Formula; System; Theory; Remark; Result
amorphous InGaZnO4 (cooled at 3 K/ps); "H atom (neighbours In at 1.81 Å (which has 5 O), Zn at 1.81 Å (4 O); nearest O at 2.63 and 2.86 Å) at an O vacancy holding one H (charge 0; as H on metal; the missing O was bonded to 1 In, 1 Ga and 1 Zn; nearest metals Zn at 1.7 Å, In at 2.0 Å, Ga at 2.4 Å, Ga at 3.4 Å and Ga at 3.6 Å)"; LAK on r2SCAN geometries; "a learned potential made the glass; this form is never the stable one in HSE06"; net s spin on the atom (in its PAW sphere) 0.002 electrons
amorphous Ga-Zn oxide (Ga:Zn = 1:5); "Zn atom (neighbours O at 1.98, 2.03, 2.06 and 2.08 Å; H at 1.80 Å; nearest metal Zn at 2.86 Å; 1.8 Å from the defect) at interstitial H (charge 0; as H on metal; nearest metals Zn at 1.7 Å, Zn at 1.8 Å, Zn at 3.0 Å, Zn at 3.2 Å and Zn at 3.3 Å)"; r²SCAN; "a learned potential made the glass; this form is never the stable one in HSE06"; "net s spin on the atom (in its PAW sphere) -0.008 electrons; net p spin on the atom (in its PAW sphere) -0.001 electrons; net d spin on the atom (in its PAW sphere) 0.057 electrons"
amorphous oxide of Ga and Zn in the atomic ratio 1:2; "O atom (neighbours Ga at 1.83 Å (which has 3 O), Zn at 1.92 Å (4 O), Zn at 1.97 Å (4 O); 3.63 Å from the defect) at an O vacancy holding one H (charge 0; as H on metal; the missing O was bonded to 1 Ga and 3 Zn; nearest metals Ga at 2.0 Å, Zn at 2.0 Å, Zn at 2.3 Å, Zn at 2.6 Å and Ga at 3.5 Å)"; HSE06 on r2SCAN geometries; "a learned potential made the glass; this form is never the stable one in HSE06"; "net s spin on the atom (in its PAW sphere) 0.009 electrons; net p spin on the atom (in its PAW sphere) 0.063 electrons"
amorphous 3:1:2 indium-gallium-zinc oxide; "In atom (neighbours O at 2.03, 2.08, 2.16, 2.19 and 2.21 Å; nearest metal Zn at 3.13 Å; 2.21 Å from the defect) at an O vacancy (charge +1; the missing O was bonded to 2 In, 1 Ga and 1 Zn; nearest metals Ga at 1.8 Å, In at 2.2 Å, In at 2.6 Å, Zn at 2.7 Å and Ga at 3.7 Å)"; r²SCAN; "a learned potential made the glass; it may ionize in a larger cell; this form is never the stable one in HSE06"; "net s spin on the atom (in its PAW sphere) 0.003 electrons; net p spin on the atom (in its PAW sphere) 0.003 electrons; net d spin on the atom (in its PAW sphere) 0.004 electrons"
amorphous 1:2:1 indium-gallium-zinc oxide; "O atom (neighbours Zn at 1.92 Å (which has 4 O), In at 2.05 Å (5 O), In at 2.09 Å (5 O); 3.07 Å from the defect) at an O vacancy (charge +1; the missing O was bonded to 2 In, 1 Ga and 1 Zn; nearest metals Zn at 2.1 Å, In at 2.2 Å, In at 2.3 Å, Ga at 2.5 Å and In at 3.3 Å)"; LAK on r2SCAN geometries; "a learned potential made the glass; this form is never the stable one in HSE06"; "net s spin on the atom (in its PAW sphere) 0.004 electrons; net p spin on the atom (in its PAW sphere) 0.038 electrons"
amorphous In-Ga-Zn oxide (In:Ga:Zn = 2:1:2); "In atom (neighbours O at 2.08, 2.09, 2.12, 2.24 and 2.29 Å; nearest metal Zn at 3.15 Å; 4.44 Å from the defect) at an O vacancy (charge +1; the missing O was bonded to 3 In and 1 Ga; nearest metals Ga at 1.8 Å, In at 2.4 Å, In at 2.4 Å, In at 2.5 Å and Ga at 3.6 Å)"; r²SCAN; "a learned potential made the glass; this form is never the stable one in HSE06"; "net s spin on the atom (in its PAW sphere) 0.003 electrons; net p spin on the atom (in its PAW sphere) 0.000 electrons; net d spin on the atom (in its PAW sphere) 0.001 electrons"
amorphous oxide of In and Ga in the atomic ratio 1:5; "Ga atom (neighbours O at 1.83, 1.84, 1.85 and 1.87 Å; H at 2.13 Å; nearest metal Ga at 2.78 Å; 2.13 Å from the defect) at interstitial H (charge 0; as H on metal; nearest metals Ga at 2.1 Å, Ga at 2.2 Å, Ga at 2.9 Å, Ga at 2.9 Å and In at 3.1 Å)"; HSE06 on r2SCAN geometries; "a learned potential made the glass; the structure isn't a minimum in HSE06; this form is never the stable one in HSE06"; "net s spin on the atom (in its PAW sphere) -0.006 electrons; net p spin on the atom (in its PAW sphere) -0.005 electrons; net d spin on the atom (in its PAW sphere) 0.007 electrons"
amorphous 1:1:2 indium-gallium-zinc oxide; "O atom (neighbours Ga at 1.88 Å (which has 4 O), Zn at 2.06 Å (4 O), In at 2.11 Å (5 O); 2.51 Å from the defect) at an O vacancy holding two H (charge +1; as two H on metals; the missing O was bonded to 1 Ga and 2 Zn; nearest metals Ga at 1.9 Å, Zn at 2.0 Å, Zn at 2.2 Å, Zn at 3.2 Å and Ga at 3.3 Å)"; r²SCAN; "a learned potential made the glass; the structure isn't a minimum in HSE06; this form is never the stable one in HSE06"; "net s spin on the atom (in its PAW sphere) 0.002 electrons; net p spin on the atom (in its PAW sphere) 0.072 electrons"